Simulation summary

AuIn2PuO8 (C2/m, #12); r2SCAN meta-GGA; formation energy -1.63 eV/atom
Y3As2 (P-3m1); r²SCAN+rVV10; formation energy -1.39 eV/atom
Ga2AmSe4 (Cccm, #66); r²SCAN+rVV10; formation energy -1.11 eV/atom
ZrTi2Mo (P4/mmm); r2SCAN meta-GGA; formation energy -0.01 eV/atom
LaAgSeS (R-3m, #166); r²SCAN+rVV10; formation energy -1.56 eV/atom
HfZr2Pd4Sb4 (Pm, #6); r2SCAN meta-GGA; formation energy -0.72 eV/atom
YAgAu4 (F-43m); r2SCAN meta-GGA; formation energy -0.45 eV/atom
GeP7 (P21/c, #14); r2SCAN meta-GGA; formation energy 0.06 eV/atom
Ba6AgSb2I3 (C2/m, #12); r²SCAN+rVV10; formation energy -1.38 eV/atom
Ag4TeO5 (C2/c); r2SCAN meta-GGA; formation energy -0.54 eV/atom
Ca3YPd8 (R3m); r2SCAN meta-GGA; formation energy -0.74 eV/atom
Ga5As3Se3 (Pmm2); r²SCAN+rVV10; formation energy -0.55 eV/atom
CrIrAl5 (P4/mmm, #123); r2SCAN meta-GGA; formation energy -0.43 eV/atom
Sr3Ga2Ge2 (C2/m, #12); r2SCAN meta-GGA; formation energy -0.62 eV/atom
Ba12Pd5Cu (C2/m); r²SCAN+rVV10; formation energy -0.33 eV/atom
C15H13NO7S (P-1, #2); r²SCAN+rVV10; formation energy -0.24 eV/atom